Calculated properties

bixbyite In₂O₃ in Ia-3, nitrogen interstitial (Nᵢ), charge state +3, free-carrier scattering neglected, defect concentration 1 × 10²⁰ cm⁻³; PBEsol (partly with r²SCAN force constants) + T-matrix and Boltzmann transport (remark: the same calculation in r2SCAN missed its lab check on dopants that give free carriers; the defect's scattering is probably a little low; rough, as an atom is too loosely held to be harmonic); mean inverse phonon lifetime at 0.5 THz from defect-induced force-constant changes alone: 0.21 ns⁻¹; mean inverse phonon lifetime at 1 THz from defect-induced force-constant changes alone: 3.5 ns⁻¹; mean inverse phonon lifetime at 1.5 THz from defect-induced force-constant changes alone: 21 ns⁻¹; mean inverse phonon lifetime at 2 THz from defect-induced force-constant changes alone: 98 ns⁻¹; mean inverse phonon lifetime at 3 THz from defect-induced force-constant changes alone: 110 ns⁻¹; mean inverse phonon lifetime at 4 THz from defect-induced force-constant changes alone: 100 ns⁻¹